## InAl7N8 (Cm, #8), Cl interstitial defect, atomically ordered alloy
DFT (r2SCAN) results
nearest-neighbor Cl-N distance (charge state +1): 1.71 Å
nearest-neighbor Cl-N distance (charge state 0): 2.08 Å
nearest-neighbor Cl-Al distance (charge state -1): 2.07 Å

## Si2ON2 (Cmc21), interstitial Cl
hybrid DFT (HSE06) results
nearest-neighbor Cl-N distance (charge state +1): 1.76 Å
nearest-neighbor Cl-O distance (charge state 0): 2.26 Å
nearest-neighbor Cl-O distance (charge state -1): 2.66 Å